First-principles data

- HfO6Pb2Sn (space group R3m, rhombohedral), uniaxially strained by -3% along [11-20]: HSE06@PBE (remark: doubtful: the step to a band edge, which was taken from another method's bands, may not hold here) calculated band gap 4.40 eV